DFT results

## ordered InAs0.5P0.5 (P-4m2, No. 115)
GGA-PBE results
lowest optical phonon at the zone centre (negative if imaginary): 57.46 cm⁻¹

## TiNb3O8 (Immm)
GGA-PBE results
density of states within about 0.4 eV of the Fermi level: 0.430 states/eV per atom

## GaAlSc2SiO8 (Cm, No. 8), (010) plane strained biaxially by +2%, remaining dimensions unchanged
GGA-PBEsol results
energy relative to the unstrained cell: 9.601 meV/atom
mean in-plane stress, positive in tension: 7.046 GPa

## Hf3SnSSe7, sheet
BLYP results
remark: doubtful: it includes the strain energy of another functional's geometry
formation energy: -1.09 eV/atom

## SnTa4Se10 (R3m, No. 160)
PBE+D3(BJ) results
lattice constant a: 3.479 Å
lattice constant c: 94.06 Å
density: 8.249 g/cm³
mean distance to the nearest neighbour: 2.626 Å
shortest distance from Se to its first shell of neighbours: 2.604 Å
longest distance from Se to its first shell of neighbours: 2.703 Å

## Sb2Se2Te (R-3m, No. 166), ε_biax = +3% in the (0001) plane
PBE+D3(BJ) results
energy relative to the unstrained cell: 11.79 meV/atom
mean in-plane stress, positive in tension: 2.207 GPa

## NbCrCaO5 (C2/c, No. 15)
r²SCAN results
largest spin moment on one atom: 2.730 μB

## AuInS3 (C2/c, No. 15), (100) plane strained biaxially by +2.4%, remaining dimensions unchanged
HSE06@PBE results
computed band gap: 1.32 eV